TiTa2Al (P4/mmm)
functional: DFT-PBE
mean atomic volume: 17.2 Å^3/atom

TaW2Nb (Pmmm)
functional: PET-OMAD-S (machine-learned potential)
modulus of rigidity (Hill average): 66.14 GPa
Young's modulus (Voigt–Reuss–Hill average): 180.7 GPa
Poisson's ratio from the Hill-averaged bulk and shear moduli: 0.366
speed of sound (longitudinal, polycrystalline): 4.403 km/s
shear sound speed (polycrystalline): 2.025 km/s
Debye temperature from elastic constants: 266.8 K

tetragonal IrAl2 (P4/mmm, No. 123)
functional: DFT-PBEsol
electronic density of states near the Fermi level (within about 0.2 eV): 0.323 states/eV per atom
average band velocity magnitude at EF: 8.438 10⁵ m/s
direction-averaged Drude plasma frequency: 6.693 eV
ħω_p,ab: 7.233 eV
ωp ∥ c: 5.455 eV
⟨ρλ⟩ (orientational average): 11.65 10⁻¹⁶ Ω m²

tetragonal CdZn2SSe2 (I-4m2, No. 119)
functional: PET-OMAD-S (machine-learned potential)
modulus of rigidity (Hill average): 24.17 GPa
Young's modulus (Voigt–Reuss–Hill average): 64.21 GPa
elastic constant C11: 101.3 GPa
elastic constant C12: 31.55 GPa
elastic constant C13: 52.48 GPa
elastic constant C33: 85.67 GPa

ScAl2N3 (I-4m2)
functional: DFT-r2SCAN
remark: doubtful
directionally averaged hole effective mass (harmonic mean): 1.760 mₑ

rock-salt NbC (Fm-3m), +2.4% uniaxial strain along [110], other dimensions held
functional: DFT-r2SCAN
lowest q = 0 optical phonon frequency ν_opt (minus sign if imaginary): 469.3 cm^-1

hexagonal Nb2CSi (P-6m2, No. 187)
functional: DFT-PBEsol
heat of formation: -0.38 eV per atom

tetragonal AgMo3 (P4/mmm, No. 123)
functional: EAM (force field)
remark: doubtful: it relaxed to a cell whose proportions differ from the given one's by over 8%
elastic constant C44: 103.0 GPa
Poisson's ratio from the Hill-averaged bulk and shear moduli: 0.305
speed of sound (longitudinal, polycrystalline): 5.747 km/s
shear sound speed (polycrystalline): 3.046 km/s
Debye temperature from elastic constants: 400.6 K